Calculated properties

barium silicide (BaSi₂) (P6/mmm, hexagonal) (-1% uniaxial deformation along [112̄0]) was studied in LDA, where its N(E) within ~0.2 eV of EF equals 0.561 states/eV per atom, its mean Fermi velocity ⟨vF⟩ equals 5.465 10⁵ m/s, its strain energy per atom equals 0.153 meV atom⁻¹ and its uniaxial tensile stress (negative in compression) equals -0.364 GPa.

Within PBEsol, Pt2Mo-type VNi₂ (-0.8% biaxial strain parallel to (010)) is found to have a lowest zone-center optical phonon frequency (negative if imaginary) of 188.0 1/cm.

Within PBEsol, calcium magnesium selenide (CaMgSe₂) (R3̄m, rhombohedral) is found to have a lowest zone-center optical phonon frequency (negative if imaginary) of 116.4 1/cm, a ⟨ε∞⟩ of 6.271, a mean phonon thermal conductivity κph at a temperature of 300 K of 6.546 W/m·K, a κL (⊥ c, 300 K) of 6.171 W/m·K, a c-axis lattice thermal conductivity at room temperature of 7.298 W/m·K and an isotopically pure lattice thermal conductivity κ_pure at room temperature, averaged over x, y and z of 6.827 W/m·K.

Within PBEsol, Al2 As1 P1 (R3m, rhombohedral) (+2.25% biaxial strain parallel to (0001)) is found to have a volume per atom of 22.3 A^3/atom.